Calculated properties

## Sr3(BO3)2 (R-3c, rhombohedral), neutral point defect V_B
r²SCAN results
change of the net moment by a vacancy: 1 μB

## TiPt3 (I4/mmm, tetragonal), neutral point defect V_Ti
GGA-PBE results
change of the net moment by a vacancy: 0.00 μB

## CsLaCdS3 (Cmcm, orthorhombic), neutral point defect V_Cd
r2SCAN+rVV10 results
change of the net moment by a vacancy: 0.00 μB

## double perovskite Sr2CoNbO6 (Fm-3m, cubic), neutral point defect V_O
r²SCAN results
change of the net moment by a vacancy: 0.00 μB

## CsCo3O6 (P-31m, trigonal), neutral point defect V_O
r²SCAN results
change of the net moment by a vacancy: 0.00 μB

## NaSrBi2O6 (Pmc2_1, orthorhombic), neutral point defect V_O
GGA-PBEsol results
change of the net moment by a vacancy: 0.00 μB

## Na4MgGe2Se6 (C2, monoclinic), neutral point defect V_Ge
r2SCAN+rVV10 results
change of the net moment by a vacancy: 0.00 μB

## quartz-type AlAsO4, neutral point defect V_O
r²SCAN results
change of the net moment by a vacancy: 0.00 μB

## double perovskite Ba2NiMoO6 (Fm-3m, cubic), neutral point defect V_O
r2SCAN+U results
change of the net moment by a vacancy: 2 μB

## RbLaBe4N4 (P4/nbm, tetragonal), neutral point defect V_N
r²SCAN results
change of the net moment by a vacancy: 0.00 μB

## K4ZnBeO4 (I222, orthorhombic), neutral point defect V_Zn
r²SCAN results
change of the net moment by a vacancy: 2 μB

## Sc2Ni3Sn2 (R3m, rhombohedral), neutral point defect V_Ni
r²SCAN results
change of the net moment by a vacancy: 0.22 μB

## Al2TeO6 (P4_2/mnm, tetragonal), neutral point defect V_O
r²SCAN results
change of the net moment by a vacancy: 0.00 μB

## scheelite-type AgTcO4 (I41/a), neutral Ag vacancy
r²SCAN results
change of the net moment by a vacancy: 0.96 μB

## Bi2MnO6 (P312), neutral O vacancy
r²SCAN results
change of the net moment by a vacancy: 0.00 μB

## ScNi2Si2 (I4/mmm, tetragonal), neutral point defect V_Ni
r²SCAN results
change of the net moment by a vacancy: 0.00 μB

## α-NaFeO2-type SrHfN2 (R-3m), neutral N vacancy
r²SCAN results
change of the net moment by a vacancy: 0.00 μB

## Sr2AlNbO6 (Fm-3m), neutral O vacancy
GGA-PBEsol results
change of the net moment by a vacancy: 0.00 μB

## SnB2O5 (C2, monoclinic), neutral point defect V_O
r²SCAN results
change of the net moment by a vacancy: 0.00 μB

## Sr3Be4N4Te (I4/mcm), neutral N vacancy
r²SCAN results
change of the net moment by a vacancy: 0.00 μB

## TaMoN (P4/nmm, tetragonal), neutral point defect V_N
r²SCAN results
change of the net moment by a vacancy: 0.00 μB

## LiLa2FeO6 (R-3, rhombohedral), neutral point defect V_O
r2SCAN+U results
change of the net moment by a vacancy: 2 μB

## ZrSiO4 (I41/amd), neutral O vacancy
r²SCAN results
change of the net moment by a vacancy: 0.00 μB

## Ac4(AsO3)3(AsO4) (P1, triclinic), neutral point defect V_O
r²SCAN results
change of the net moment by a vacancy: 0.00 μB